According to DFT (r2SCAN), Ni5Zn2 (Cccm, no. 66) has an electric field gradient Vzz at Zn of 4.20 ×10²¹ V/m², an electric field gradient asymmetry η at the zinc nucleus of 0.77, a modulus of the zinc nuclear quadrupole coupling e²Qq/h of 12.4 MHz and a highest pure quadrupole resonance frequency of zinc of 3.41 MHz.